[rev-vdW-DF2] CCCHCC on Al/Ni-terminated NiAl(110): net QTAIM charge on the adsorbate = -2.34 e, ΔΦ upon adsorption (1 adsorbate per 0.94 nm²) = -0.31 eV, top harmonic vibrational frequency of the adsorbed species = 3028 cm^-1
[rev-vdW-DF2] F-precovered Ir(211) (14.6 F per nm²) with adsorbed HF, A = 1.09 nm² (remark: an adsorbed state may be short-lived; the layer has a lower arrangement that the search missed): net QTAIM charge on the adsorbate = 0.00 e, adsorbate-induced work function change = 0.35 eV, top harmonic vibrational frequency of the adsorbed species = 3751 cm^-1
[rev-vdW-DF2] cyclo[C(CHC)CHCHCHCH] adsorbed on Rh(111) precovered with 4.0 CO per nm², A = 1.01 nm²: net QTAIM charge on the adsorbate = -0.24 e, adsorbate-induced work function change = -0.96 eV, top harmonic vibrational frequency of the adsorbed species = 3119 cm^-1
[rev-vdW-DF2] SiCl2SiCl3 adsorbed on C49 TiSi2(021) with Si termination (a < c < b setting): net QTAIM charge on the adsorbate = -0.28 e, ΔΦ upon adsorption (1 adsorbate per 1.36 nm²) = 0.25 eV, top harmonic vibrational frequency of the adsorbed species = 552 cm^-1
[rev-vdW-DF2] SiH2N(CH3)2 adspecies on the Si termination of TaSi2(10-12): net QTAIM charge on the adsorbate = -0.43 e, ΔΦ upon adsorption (1 adsorbate per 1.53 nm²) = -0.61 eV, top harmonic vibrational frequency of the adsorbed species = 3035 cm^-1
[r²SCAN+rVV10] atomic N on the (2×1)-reconstructed silicon (100) surface whose dimers each carry one NH2 and one H, with NH2 always on the same side of the row, coverage of 0.85 nm⁻² (remark: the gap nearly closes, so it's sensitive to the cell and method; a bond of the surface opens): net atoms-in-molecules (Bader) charge on the adsorbate = -2.08 e, vacuum-level change caused by the adsorbate = 0.13 eV, unsigned net spin moment of the adsorbate by Hirshfeld population analysis = 0.26 μB
[r²SCAN+rVV10] SiH3(NMe2) adsorbed on bare rutile SnO2(110), coverage 0.78 per nm², intact (remark: at best metastable, as a reacted form is lower in r2SCAN+rVV10): net atoms-in-molecules (Bader) charge on the adsorbate = 0.44 e, vacuum-level change caused by the adsorbate = -0.63 eV
[r²SCAN+rVV10] atomic H adsorbed on bare 4H-SiC(11-20), coverage 0.93 per nm²: net atoms-in-molecules (Bader) charge on the adsorbate = 0.05 e, vacuum-level change caused by the adsorbate = -0.19 eV, unsigned net spin moment of the adsorbate by Hirshfeld population analysis = 0.00 μB
[r²SCAN+rVV10] HCOOH adsorbate on a clean NiSi(010) substrate, space group Pnma (No. 62, standard setting), b shortest, non-dissociative adsorption, θ = 0.89 nm⁻² (remark: the thin slab distorts; the surface is metastable, as it has a lower form): net atoms-in-molecules (Bader) charge on the adsorbate = -1.45 e, work function shift upon adsorption = -0.24 eV
[r²SCAN+rVV10] Zr(NEtMe)4 adsorbed on bare TiN(100), coverage 0.56 per nm², intact: net atoms-in-molecules (Bader) charge on the adsorbate = -0.29 e, work function shift upon adsorption = -0.35 eV
[rev-vdW-DF2] adsorbed Cl atom on Cl-precovered Mo(110), precoverage 8.0 × 10¹⁴ cm⁻², A = 1.12 nm² (remark: the layer rearranges into a higher form than its reference, and a lower one may exist): net QTAIM charge on the adsorbate = -0.55 e, adsorbate-induced work function change = 0.04 eV, top harmonic vibrational frequency of the adsorbed species = 235 cm^-1
[rev-vdW-DF2] cyclo[C(CH2CH3)(SiH)CHCHCHCH] adsorbed on Ru/Si-terminated CsCl-type RuSi(110): net QTAIM charge on the adsorbate = 0.02 e, ΔΦ upon adsorption (1 adsorbate per 0.97 nm²) = -0.93 eV, top harmonic vibrational frequency of the adsorbed species = 3099 cm^-1